First-principles data

Within r2SCAN, Cs₄RbCuO₂S (P4/mmm) (remark: doubtful) is found to have a hole mass (harmonic mean over directions) of 2.388 m_e.

sodium azide (I4/mcm) was studied in vdW-DF-cx, where its hole mass (harmonic mean over directions) equals 1.528 m_e, its shear modulus (Hill average) equals 17.89 GPa, its Young's modulus (Hill average) equals 45.13 GPa, its elastic constant C11 equals 68.19 GPa and its elastic constant C12 equals 43.95 GPa.

Within LDA, Cd3Sc3As3SeS2 (Cm) (remark: doubtful) is found to have a hole mass (harmonic mean over directions) of 1.538 m_e.

Within r2SCAN+rVV10, Zn₆MgS₆Se (R3m) is found to have a hole mass (harmonic mean over directions) of 0.447 m_e.

Within rev-vdW-DF2, KCuS (Pnma) (remark: doubtful) is found to have a hole mass (harmonic mean over directions) of 0.923 m_e.

ordered SnTe₀.₅S₀.₇₅Se₀.₇₅ (P3m1) was studied in BEEF-vdW (remark: doubtful: it relaxed to a cell whose proportions differ from the given one's by over 8%), where its hole mass (harmonic mean over directions) equals 0.583 m_e and its energy of mixing from Sn4S5Se3 and Sn4Te5Se3 in the P3m1 structure equals 8.828 meV/atom.

Al2AsSb (P-4m2) was studied in PBEsol, where its hole mass (harmonic mean over directions) equals 0.188 m_e, its shear modulus (Hill average) equals 33.18 GPa, its Young's modulus (Hill average) equals 84.39 GPa, its elastic constant C11 equals 112.5 GPa and its elastic constant C12 equals 26.22 GPa.

Within r2SCAN, Sc₂SSe₂ (Immm) is found to have a hole mass (harmonic mean over directions) of 0.333 m_e.